Calculated properties

the aqueous oxidation of the Si-Si bond of SiH2-Si on an edge of a ten-atom cage cut from silicon and capped with H, as on a (100) face (a cluster model of silicon) by ClO⁻, 3 further explicit waters, etchant at 1 mol/L, multistep oxidation by PBE0-D3(BJ)/SMD//B3LYP-D4 (remark: this method missed its lab check; only the oxidant's O transfer was searched, and its Cl transfer may be much faster) => Gibbs energy barrier at 25 °C (largest rise from the reactants or any minimum reached first) 52.8 kJ/mol, log10 of the Eyring rate per bond in s⁻¹ (25 °C, 1 mol/L of etchant) 3.6
fluorinated (-111) surface of monoclinic ZrO$_2$ (18.0 F per nm²), etch step HCl(g) → Cl (on 1 Zr) + H (on 1 O), with the surface's Zr-F, Zr-F and Zr-F formed, and F-Zr, Zr-F and Zr-F parted (HCl splitting its H-Cl bond, starting over Zr and O), 1.33 nm² slab model by HSE06-D3(BJ)//r2SCAN+rVV10 (remark: not checked against measurements; a higher saddle may lie on the way; the saddle covers only a later part of the step; the saddle covers only part of the step; the surface is metastable, as it has a lower form) => reverse barrier 0.10 eV